Simulation summary

* trigonal In2MoZr3C2 (P3m1, no. 156): DFT (PBEsol) bulk modulus 141 GPa
* trigonal Ti2HfSiC4 (P3m1, no. 156): DFT (PBEsol) bulk modulus 172 GPa
* tetragonal Ir2NbTiY (I-4m2, no. 119): DFT (PBEsol) bulk modulus 169 GPa
* Ag2Mg2In2TeSe5 (P1): PET-OMat-S (machine-learned potential) bulk modulus 41 GPa
* rhombohedral Ga2InB2Sb5 (R3m, no. 160): DFT (PBEsol) bulk modulus 60 GPa
* rhombohedral Ag3Pd2 (R-3m, no. 166): DFT (PBEsol) bulk modulus 151 GPa
* Ag4S3 (I41/amd): MACE-MPA-0 (machine-learned potential) bulk modulus 48 GPa
* Cs4TeSe (P4/mmm): HISS+SOC bulk modulus 12 GPa